Computed values

MACE-MPA-0 (machine-learned potential) gives Ru3Ga [I4/mmm] a shear modulus (Hill average) of 75.91 GPa, a Young's modulus (Hill average) of 205.2 GPa, an elastic constant C11 of 288.0 GPa, an elastic constant C12 of 191.0 GPa, an elastic constant C13 of 202.0 GPa and an elastic constant C33 of 305.0 GPa.

PET-OMAD-S (machine-learned potential) gives ordered Hf1.5Ti2.5In [C2] a shear modulus (Hill average) of 20.20 GPa, a Young's modulus (Hill average) of 56.82 GPa, a highest zone-centre vibration of the computed cell of 221.9 cm⁻¹, an energy of mixing from Ti4In and Hf4In in the Immm structure of 20.45 meV/atom, a Poisson's ratio (Hill average) of 0.407 and a longitudinal speed of sound in a polycrystal of 3.830 km/s.

PET-MAD-S 1.6 (machine-learned potential) predicts that TlInS [Cmcm] has a shear modulus (Hill average) of 14.77 GPa, a Young's modulus (Hill average) of 37.83 GPa, a Poisson's ratio (Hill average) of 0.281, a longitudinal speed of sound in a polycrystal of 2.629 km/s, a transverse speed of sound in a polycrystal of 1.450 km/s and an elastic Debye temperature of 159.0 K.

PBEsol gives NiZrO3 [R-3] a shear modulus (Hill average) of 60.65 GPa, a Young's modulus (Hill average) of 163.1 GPa, an elastic constant C11 of 280.7 GPa, an elastic constant C12 of 182.2 GPa, an elastic constant C13 of 112.4 GPa and an elastic constant C33 of 229.2 GPa.

PET-OMAD-S (machine-learned potential) gives Sc2MoAl2Ga [C2/m] a shear modulus (Hill average) of 53.00 GPa, a Young's modulus (Hill average) of 134.9 GPa, a highest zone-centre vibration of the computed cell of 420.4 cm⁻¹, an energy of mixing from Sc2MoAl3 and Sc2MoGa3 in the R-3m structure of -7.531 meV/atom, a Poisson's ratio (Hill average) of 0.273 and a longitudinal speed of sound in a polycrystal of 5.880 km/s.

SevenNet-0 (machine-learned potential) gives HfZrMoRh [P4mm] a shear modulus (Hill average) of 25.12 GPa, a Young's modulus (Hill average) of 71.85 GPa, an elastic constant C11 of 215.9 GPa, an elastic constant C12 of 157.5 GPa, an elastic constant C13 of 153.8 GPa and an elastic constant C33 of 188.2 GPa.

PET-OMat-S (machine-learned potential) gives MgLuAu2Zn2 [P-3m1] a shear modulus (Hill average) of 31.78 GPa, a Young's modulus (Hill average) of 84.46 GPa, an elastic constant C11 of 154.3 GPa, an elastic constant C12 of 87.42 GPa, an elastic constant C13 of 49.22 GPa and an elastic constant C33 of 97.75 GPa.

PET-OMAD-S (machine-learned potential) predicts that half-Heusler HfIrSb has a shear modulus (Hill average) of 54.70 GPa, a Young's modulus (Hill average) of 147.6 GPa, an elastic constant C11 of 225.1 GPa, an elastic constant C12 of 132.3 GPa, an elastic constant C44 of 61.04 GPa and a Poisson's ratio (Hill average) of 0.349.

MACE-MPA-0 (machine-learned potential) gives SrPdSb [P-6m2] a shear modulus (Hill average) of 23.85 GPa, a Young's modulus (Hill average) of 61.52 GPa, an elastic constant C11 of 114.3 GPa, an elastic constant C12 of 65.54 GPa, an elastic constant C13 of 30.85 GPa and an elastic constant C33 of 40.65 GPa.

PET-MAD-S 1.6 (machine-learned potential) predicts that NbSiP [P4/nmm] has a shear modulus (Hill average) of 84.10 GPa, a Young's modulus (Hill average) of 213.3 GPa, an elastic constant C11 of 274.7 GPa, an elastic constant C12 of 102.1 GPa, an elastic constant C13 of 69.49 GPa and an elastic constant C33 of 352.0 GPa.

PET-OMAD-S (machine-learned potential) predicts that CaWSe4 [I41/a] has a shear modulus (Hill average) of 11.40 GPa, a Young's modulus (Hill average) of 30.97 GPa, an elastic constant C11 of 61.26 GPa, an elastic constant C12 of 29.90 GPa, an elastic constant C13 of 28.26 GPa and an elastic constant C33 of 41.09 GPa.

MACE-MPA-0 (machine-learned potential) predicts that SrIrRhSe6 [P312] has a shear modulus (Hill average) of 18.48 GPa, a Young's modulus (Hill average) of 49.96 GPa, an elastic constant C11 of 105.9 GPa, an elastic constant C12 of 72.10 GPa, an elastic constant C13 of 38.34 GPa and an elastic constant C33 of 53.32 GPa.